- CdBeO₂ (Pna2₁): r2SCAN (remark: signs depend on the cell's orientation) d15 -12.4 pC/N, d24 -6.5 pC/N, d31 -1.3 pC/N, d32 -6.6 pC/N, d33 7.6 pC/N
- CdSb₂ (I4₁22): r²SCAN+rVV10 and r²SCAN (remark: signs depend on the cell's orientation) d14 -6.4 pC/N
- Bi₁₂CoO₂₀ (I23): r²SCAN+U and HSE06 (remark: signs depend on the cell's orientation) d14 -52.1 pC/N
- BaLa2Ge2S8 (Cc): r²SCAN+rVV10 and r²SCAN (remark: signs depend on the cell's orientation) d11 3.0 pC/N, d12 -1.7 pC/N, d13 -0.3 pC/N, d15 -12.6 pC/N, d24 12.9 pC/N, d26 7.4 pC/N